{"formula": "monoclinic SnGeS2Se2", "sg": "Cm", "case": "nanosheet, 2 ML", "xc": "HSE06+D3", "calculated band gap [eV]": 1.02}
{"formula": "rhombohedral Rb5CuBiSb", "sg": "R3m", "xc": "r2SCAN", "calculated band gap [eV]": 0.86}